| compound | case | functional | energy relative to the unstrained cell [meV/atom] | mean in-plane stress, positive in tension [GPa] |
|---|---|---|---|---|
| high-temperature La2WO6 | (001) biaxial strain, ε = -1.5% | GGA-PBEsol | 4.407 | -3.199 |